crystal, symmetry, system, method, remark, result
RbNaMgO2, C2/c, +3% biaxial strain in the (001) plane, r²SCAN+D3(BJ), -, minimum optical phonon frequency ω_min at the Γ point (imaginary modes negative) 53.20 cm⁻¹; ε_∞ (isotropic average) 2.826; polarization-averaged long-wavelength refractive index 1.681
Ag₂MgSnTe₄, I4̄, uniaxial [100] strain of +1.2%, DFT-HSE06, -, calculated minimum direct energy gap 1.117 eV; strain energy 0.352 meV per atom; uniaxial stress σ (positive in tension) 0.282 GPa
KSnClI2, P21/m, -, r²SCAN+rVV10, -, harmonic average of the effective mass of holes over crystal directions 0.659 m0; VRH shear modulus G 9.46 GPa; E_VRH 23.91 GPa; Poisson's ratio (Voigt–Reuss–Hill average) 0.263
Ba₂F₂OSe₂V₂, I4/mmm, -, DFT-r2SCAN, not the ground state, atomic volume 19.4 A^3/atom
Cu₂Ga₃La, P6/mmm, -1.6% (101̄0) biaxial strain, PET-OMat-S (machine-learned potential), -, atomic volume 17.3 A^3/atom
C₄Si₃Zr, P4̄m2, -, DFT-r2SCAN, doubtful, conduction-band effective mass 0.50 m0
Ta3In, P4/mmm, -, DFT-HSE06, doubtful: it includes the strain energy of another functional's geometry, E_f -0.03 eV per atom
α-W2C, P-3m1, -, DFT-PBEsol, -, atomic volume 12.3 A^3/atom
AsC₂GaMo₄, P6̄m2, at the lattice parameters of V₄GaC₂As, DFT (LDA), -, DOS within ~0.2 eV of E_F 0.537 states/eV per atom
As₅B₂In₃, I4̄m2, -, DFT-PBEsol, -, E_f 0.15 eV per atom
AgCuHgSe₄Sn, I4̄, -, WC, doubtful: it includes the strain energy of another functional's geometry, E_f -0.22 eV per atom
AuCa₂NPt, P4/mmm, -, r²SCAN+rVV10, -, DOS within ~0.2 eV of E_F 0.434 states/eV per atom
CaIrZn, Imma, -, DFT-HSE06, -, calculated bandgap energy 0.00 eV
KLiHgF6, P312, -, TPSS, -, DOS within ~0.2 eV of E_F 1.130 states/eV per atom
ScNiAl2, Cmcm, -, DFT-HSE06, -, E_f -0.72 eV per atom
PbAg2Se2, P-3m1, -, vdW-DF2, -, E_f -0.29 eV per atom